Calculated properties

white tin (elemental tin), (110) slab, 4.1 Å slab by DFT-PBEsol -> nearest-neighbor distance averaged over all atoms 2.941 Å, film thickness measured between the outermost atomic centers 1.944 Å, minimum nearest-neighbour distance 2.941 Å
PtPdGe<sub>2</sub>(100) surface (space group Pmn2<sub>1</sub>), 9.1 Å slab by DFT-PBEsol -> nearest-neighbor distance averaged over all atoms 2.459 Å, film thickness measured between the outermost atomic centers 7.373 Å, minimum nearest-neighbour distance 2.417 Å
LaY<sub>2</sub>LuO<sub>6</sub>(11-20) surface (space group P3m1), 7.4 Å slab by DFT-PBEsol -> nearest-neighbor distance averaged over all atoms 2.179 Å, film thickness measured between the outermost atomic centers 6.002 Å, minimum nearest-neighbour distance 2.042 Å
orthorhombic SiP (space group Cmc21), sheet, 2 layers by PBE+D3(BJ) -> nearest-neighbor distance averaged over all atoms 2.264 Å, geometric thickness (center to center of the outermost atoms) 11.37 Å, average interlayer spacing 6.643 Å
Mg3Zn2O5, (100) film, about 13 Å thick ({211} on the underlying cubic axes), with Sn for the outermost Zn by DFT-PBEsol -> nearest-neighbor distance averaged over all atoms 2.043 Å, geometric thickness (center to center of the outermost atoms) 12.57 Å, distance from a substituted site to the nearest host atom in the film 2.126 Å
zinc tungsten oxide, (001) film, thickness of about 7 Å, with substitution of the outermost O by S by DFT-PBEsol -> nearest-neighbor distance averaged over all atoms 1.940 Å, geometric thickness (center to center of the outermost atoms) 7.930 Å, distance from a substituted site to the nearest host atom in the film 2.157 Å
carborundum(10-10) surface (space group P6<sub>3</sub>/mmc), 7.4 Å slab by DFT-PBEsol -> nearest-neighbor distance averaged over all atoms 1.981 Å, film thickness measured between the outermost atomic centers 6.363 Å, minimum nearest-neighbour distance 1.955 Å
NbIrSi (space group Pnma), (100) surface, 9.6 Å film by DFT-PBEsol -> nearest-neighbor distance averaged over all atoms 2.469 Å, film thickness measured between the outermost atomic centers 9.267 Å, minimum nearest-neighbour distance 2.359 Å
γ-nickel(110) surface, 4.9 Å slab by DFT-PBEsol -> nearest-neighbor distance averaged over all atoms 2.383 Å, film thickness measured between the outermost atomic centers 3.477 Å, minimum nearest-neighbour distance 2.383 Å
chalcopyrite copper aluminium disulphide(110) surface, 7.5 Å slab by DFT-PBE -> nearest-neighbor distance averaged over all atoms 2.240 Å, film thickness measured between the outermost atomic centers 6.399 Å, minimum nearest-neighbour distance 2.174 Å
ordered Mg<sub>0.4</sub>Cd<sub>0.2</sub>Hg<sub>0.4</sub>S<sub>0.4</sub>Te<sub>0.6</sub>(010) surface (space group Cm), 8.7 Å slab by DFT (LDA) -> nearest-neighbor distance averaged over all atoms 2.556 Å, film thickness measured between the outermost atomic centers 7.438 Å, minimum nearest-neighbour distance 2.374 Å
ordered Hf<sub>0.4</sub>Zr<sub>0.6</sub>N(010) surface (space group Immm), 9.1 Å slab by DFT-PBEsol -> nearest-neighbor distance averaged over all atoms 2.190 Å, film thickness measured between the outermost atomic centers 7.015 Å, minimum nearest-neighbour distance 2.108 Å
alpha-SnO (space group P4/nmm), sheet, 4 layers by PBE+D3(BJ) -> nearest-neighbor distance averaged over all atoms 2.243 Å, geometric thickness (center to center of the outermost atoms) 16.72 Å, average interlayer spacing 4.790 Å
In5P3As2 (space group I-4m2), (100) surface, 4.3 Å film by DFT-PBE -> nearest-neighbor distance averaged over all atoms 2.548 Å, film thickness measured between the outermost atomic centers 3.102 Å, minimum nearest-neighbour distance 2.505 Å
In<sub>6</sub>Sn(110) surface (space group C2/m), 9.7 Å slab by DFT-PBEsol -> nearest-neighbor distance averaged over all atoms 3.133 Å, film thickness measured between the outermost atomic centers 8.354 Å, minimum nearest-neighbour distance 3.079 Å
NbW<sub>3</sub>S<sub>8</sub> (space group Cm), sheet, 1-layer-thick film by PBE+D3(BJ) -> nearest-neighbor distance averaged over all atoms 2.413 Å, geometric thickness (center to center of the outermost atoms) 3.151 Å, a-axis length 3.207 Å, unit cell dimension b 11.12 Å
NiAuSn<sub>8</sub>(010) surface (space group C222), 17.5 Å slab by DFT-PBE -> nearest-neighbor distance averaged over all atoms 2.736 Å, film thickness measured between the outermost atomic centers 14.42 Å, minimum nearest-neighbour distance 2.666 Å
TiAl, (110) film, about 10 Å thick ({100} on the underlying cubic axes), with Ge for the outermost Al by DFT-PBE -> nearest-neighbor distance averaged over all atoms 2.804 Å, geometric thickness (center to center of the outermost atoms) 7.947 Å, distance from a substituted site to the nearest host atom in the film 2.793 Å
hexagonal germanium(IV) oxide(0001) surface, 5.7 Å slab by DFT-r2SCAN -> nearest-neighbor distance averaged over all atoms 1.695 Å, film thickness measured between the outermost atomic centers 4.843 Å, minimum nearest-neighbour distance 1.629 Å
Hf<sub>2</sub>ZrMoPb<sub>2</sub>(001) surface (space group Immm), 22.7 Å slab by DFT-PBEsol -> nearest-neighbor distance averaged over all atoms 2.916 Å, film thickness measured between the outermost atomic centers 20.23 Å, minimum nearest-neighbour distance 2.809 Å
LaGeSi(100) surface (space group I-4m2), 6.4 Å slab by DFT-PBE -> nearest-neighbor distance averaged over all atoms 2.689 Å, film thickness measured between the outermost atomic centers 5.144 Å, minimum nearest-neighbour distance 2.393 Å
ordered Cd<sub>0.5</sub>Hg<sub>0.5</sub>S(11-20) surface (space group P3m1), 4.2 Å slab by DFT-PBEsol -> nearest-neighbor distance averaged over all atoms 2.443 Å, film thickness measured between the outermost atomic centers 2.465 Å, minimum nearest-neighbour distance 2.440 Å
K<sub>5</sub>Ba<sub>2</sub>Sb<sub>3</sub>(100) surface (space group I4/mmm), 11.6 Å slab by DFT-PBEsol -> nearest-neighbor distance averaged over all atoms 3.465 Å, film thickness measured between the outermost atomic centers 9.620 Å, minimum nearest-neighbour distance 3.383 Å
RhCo<sub>2</sub>(010) surface (space group Immm), 7.2 Å slab by DFT-PBE -> nearest-neighbor distance averaged over all atoms 2.479 Å, film thickness measured between the outermost atomic centers 5.378 Å, minimum nearest-neighbour distance 2.454 Å